compound, space group, system, functional, remark, result
Al₂Zr₅SiN, C2/m, spin-orbit: if heavy, "phonons alone in r2SCAN, at 300 K", -, phonon contribution to the electrical resistivity at room temperature 148.88 uOhm cm; 300 K mean free path of conduction electrons 2.0 nm
Ta2V4O9, P-3c1, -, r2SCAN+U, without LO-TO splitting, highest optical phonon frequency at Γ 699 cm-1
MoTa₄Se₁₀, P-3m1, -, rev-vdW-DF2, -, crystallographic density D_x 8.34 g cm⁻³; energy relative to competing phases 50 meV atom⁻¹; density of states at the Fermi level 0.70 per eV per atom
CrBS₃, R-3c, -, DFT-HSE06, -, theoretical smallest valence-to-conduction band separation at the same k-point 1.69 eV
(001) Pt₅AsSe₃ surface, Pc, -, DFT-r2SCAN, -, surface formation energy 0.8 J m-2
Nb₃InTe₂I₆, P3m1, -, r2SCAN+rVV10, -, magnetization M 0.0 μ_B/atom
CoZn3, P63/mmc, (10-10) surface, DFT-r2SCAN, -, WF 4.5 eV
RuB3, P-6m2, (21-30) surface, DFT-r2SCAN, -, surface formation energy 2.4 J m-2